Calculated properties

When a Ge dangling bond (backed by two Si and one Ge) with P in place of the Ge near the interface of SiO2 on relaxed Si0.5Ge0.5(001) (0.9 Å from interface 1 on the Si0.5Ge0.5 side) is calculated with HISS (remark: one site in one model; not checked against measurements), the passivation reaction energy (negative if exothermic) exchanging atoms with black P and Ge (Fermi level at mid-gap of Si0.5Ge0.5) is -1.20 eV.